Computed values

* intermetallic AuAl8 in I4/mmm, biaxially strained by +1.5% in the (100) plane: MACE-MPA-0 (machine-learned potential) energy relative to the unstrained cell 1.989 meV/atom, mean in-plane stress, positive in tension 1.320 GPa
* Hg2GeSiP4 in I-4: GGA-PBEsol shear modulus (Hill average) 40.74 GPa, Young's modulus (Hill average) 104.4 GPa, elastic constant C11 118.0 GPa, elastic constant C12 60.28 GPa, elastic constant C13 62.82 GPa
* intermetallic Mg3Cu4Sn in I4/mmm: PET-OMat-S (machine-learned potential) formation energy -0.09 eV per atom
* Ge4SPoTe2 in Fmm2, biaxially strained by +1.6% in the (001) plane: HSE calculated band gap 0.49 eV
* TiNbCo5Pt in Pmm2: HSE volume 11.9 Å³ per atom
* ZnSe (zinc selenide) in P42/mnm, biaxially strained by -0.75% in the (100) plane: HSE calculated smallest direct gap 2.510 eV, hole mass (harmonic mean over directions) 0.379 m_e, energy relative to the unstrained cell 0.813 meV/atom, mean in-plane stress, positive in tension -0.460 GPa; vs measured: unstrained ZnSe (sphalerite, F-43m): band gap 2.58 eV (at Γ); unstrained ZnSe (zincblende, F-43m): hole mass 0.6 m_e (300 K)
* intermetallic Co2AuCuSn4 in P-3m1: AM05 volume 18.0 Å³ per atom
* intermetallic ZrMnNi2 in Pmmm: SevenNet-l3i5 (machine-learned potential) (remark: not the ground state) bulk modulus 176 GPa